First-principles data

TiSi (titanium silicide) [Pnma, no. 62], Br at a vacancy trap on the Ti sublattice, Br next to 4 Si and 4 Ti, host Si displaced off the lattice sites; r²SCAN (remark: rough, from a coarse k-mesh); V_rel: 9.1 Å³
tetragonal rutile SnO₂, Sc-for-Sn substitution (ScSn), net spin 2 μB at charge +1 and 1 μB at charge 0; HSE (remark: such energies were too low in their lab check); vertical photoluminescence energy for electron capture at charge +1: 1.26 eV; Franck-Condon photoionization energy for hole release from charge +1: 1.60 eV
regular C-C bond with added H and OH near the interface of SiO2 on the polar faces of 4H-SiC (model 4), 1.1 Å into the 4H-SiC from interface 1, the Si face, (0001), of 4H-SiC against SiO2; HSE (remark: one site in one model; a lower structure may be missing; the defect moves or rebonds away from this site; a nearby site is lower; a lower state of another sort isn't counted; its depth differs with its charge; this method missed its lab check); (+2/+1) charge transition level above the VBM of 4H-SiC: 0.93 eV
amorphous InGaZnO_x (In/Ga/Zn molar ratio 1/4/1), O atom (bonded to 2 Ga and 1 Zn; 3.55 Å from the defect) at interstitial H (charge -1; as a hydroxyl; nearest metals Zn at 2.4 Å, Ga at 2.4 Å, Ga at 2.4 Å, Ga at 2.5 Å and Ga at 2.7 Å); r²SCAN (remark: such values missed their lab check; a learned potential made the glass; metals trap two of the electrons, and in HSE06 such forms are almost never as stable as charge +1; includes a lasting rearrangement of the glass); ¹⁷O C_Q: 4.07 MHz; electric-field-gradient (EFG) asymmetry η: 0.12
the aqueous cleavage of the Si-O bond of SiF3-OSiH3 (a cluster model of SiO2) by F⁻, 1 further explicit water, etchant at 1 mol/L, associative path; DLPNO-CCSD(T)/CBS//B3LYP-D4 plus ωB97M-V/SMD solvation (remark: this method missed its lab check; with so few waters the barrier may be far off); Gibbs free energy barrier at 25 °C (largest rise from the reactants or any preceding minimum, including off-path minima): 84.4 kJ/mol; log10 of the reaction rate per bond in 1/s from the Eyring equation at 25 °C with 1 M etchant: -2.0
Pca2₁ HfO₂ with 12.5% Y on cation sites, compensated by vacancies on 3.12% of O sites, (001) film at -2% biaxial strain, one quasi-random Hf28Y4O62 cell, uniform polarization reversal with oxygen crossing the cation planes, through Pbcm; r2SCAN+rVV10; VTS per cation: 32.93 Å³; calculated bandgap (at the transition state): 3.38 eV
the reaction cyclo[CCHCHCHCH]* → cyclo[CCCHCHCH]* + H* on Al-terminated Ni2Al3(10-11); r2SCAN+rVV10//rev-vdW-DF2 (remark: the same calculation in rev-vdW-DF2 missed its lab check; the barrier may be far too high, as the path may not begin at the reactant's lowest pose); energy barrier for the surface reaction from the adsorbed initial state: 1.30 eV
amorphous In-Ga-Zn oxide (In:Ga:Zn = 1:1:4), O atom (neighbours Zn at 1.92 Å (which has 4 O), Zn at 2.04 Å (4 O), Ga at 2.08 Å (4 O), In at 2.12 Å (5 O); 2.49 Å from the defect) at an O vacancy (charge 0; the missing O was bonded to 2 Ga and 2 Zn; nearest metals Ga at 1.5 Å, Ga at 1.6 Å, Zn at 2.5 Å, Zn at 2.8 Å and Zn at 3.3 Å), 1 eV broadening, energy scale calibrated to ZnO's measured peak; r2SCAN with a full core hole (remark: not checked against measurements; a learned potential made the glass; includes a lasting rearrangement of the glass); O K-edge XAS peak cross-section (1st of 3 peaks): 0.98 Mb; X-ray absorption cross-section σ at the 2nd of 3 O K-edge peaks: 0.87 Mb; peak absorption cross section σ_peak at the oxygen K edge (3rd peak out of 3): 0.67 Mb
*Si(CH₃)(OC(CH₃)(CHC(CH₃)(O))) → *SiOC(CH₃)(CHC(CH₃)(O)) + *CH₃ step on platinum (111); rev-vdW-DF2 (remark: the barrier may be too low, as DFT didn't follow the whole path); C–Si distance in the transition state, breaking bond: 2.37 angstrom; magnitude of the imaginary frequency at the transition state in the rigid-slab approximation: 51 cm^-1; net atomic Bader charges summed over the adsorbate in the transition state: 1.16 e; ΔZPE‡ (forward): -0.05 eV
fluorinated monoclinic HfO₂(001) surface with 7.6 bridging F atoms per nm², surface Hf atom (bonded to 4 O and 2 F, and to N of the adsorbate; 0.9 Å below the adsorbate-free surface's top heavy atom) beside intact adsorbed SiMe3(NMe2), coverage 0.95 per nm²; r2SCAN+rVV10 (remark: one of several forms of this termination; the surface is metastable, as it has a lower form); Hf-O bond length (min): 1.93 angstrom; length of the longest hafnium–oxygen bond: 2.33 angstrom; Hf-F bond length (min): 2.10 angstrom; length of the longest hafnium–fluorine bond: 2.15 angstrom; Hf–N bond length to the adsorbate: 2.49 angstrom
the aqueous cleavage of the Si-Si bond of SiH(SiH3)(OH)-SiH3 (a cluster model of silicon) by water (helped by NH3), 3 further explicit waters, etchant at 1 mol/L, associative path; ωB97M-V/C-PCM//B3LYP-D4 (remark: this method missed its lab check); ΔG of the product complex vs. separated reactants (25 °C): -66.1 kJ/mol
ferroelectric orthorhombic (Pca2_1) Hf₀.₅Zr₀.₅O₂(111) sandwiched between short-circuited Rh(111) electrodes, 6 cation planes thick, ordered alloy, fcc Rh strained to fit the film, abrupt single-domain model, polarization counted from cubic fluorite, with 1/2 H added for each outermost cation at its top interface, at the bottom electrode; PBEsol on r2SCAN+rVV10 geometries (remark: the same calculation in r2SCAN+rVV10 missed its lab check; includes any change in the interface's bonding); electron barrier change ΔΦn upon polarization switching (away from the electrode minus toward it): -0.11 eV
sinoite (Si₂N₂O), Al-for-Si substitution complexed with an Al-for-Si substitution (AlSi–AlSi), charge +1, spin 3/2, about C1 symmetry, nucleus: O with 2 Si at 1.61 to 1.65 Å, 4.16 Å from the atom with the most spin; HSE; smallest-magnitude principal value of the ¹⁷O hyperfine tensor: -2.05 MHz; oxygen-17 hyperfine interaction tensor eigenvalue with the middle absolute value: -2.09 MHz; ¹⁷O HFC principal value Aii (greatest in magnitude): -7.81 MHz; core-polarization contribution to the ¹⁷O isotropic hyperfine coupling constant: 1.45 MHz
first intermediate in the aqueous cleavage of the Si-Si bond of Si(OH)-Si at a corner of a ten-atom cage cut from silicon and capped with H, as on a (111) face (a cluster model of silicon) by F⁻ with NH4⁺, 3 further explicit waters, etchant at 1 mol/L, its parts already together, associative path; at this point: adduct; ωB97M-V/SMD//B3LYP-D4; Wiberg bond index of the Si–Si bond to the leaving group: 0.74; q_IAO(central Si): 0.82 e; leaving Si atom charge (IAO): 0.02 e; Si-F Wiberg bond order (new bond): 0.35
V_O with added N near the a-Al₂O₃/a-InGa₃Zn₂O₈ interface, 4.9 Å into the amorphous InGa3Zn2O8 from interface 1; HISS (remark: one site in one model; the defect moves or rebonds away from this site; a nearby site is lower; a lower state of another sort isn't counted; includes a wider rearrangement of the stack; its depth differs with its charge; the same calculation in HSE06 missed its lab check); +5/+3 CTL referenced to the VBM of amorphous InGa₃Zn₂O₈: 1.47 eV
gas-phase oxidative addition of SiH₄ to Ir(CH₂CHCH₂)(CO)₂ to form IrH(CH₂CHCH₂)(SiH₃)(CO)₂; ωB97X-D3(BJ); activation entropy at 298 K and 1 bar relative to the separated reactants on the singlet surface: -127.9 J/(mol K); ΔZPE‡ (singlet, relative to separated reactants): 3.3 kJ/mol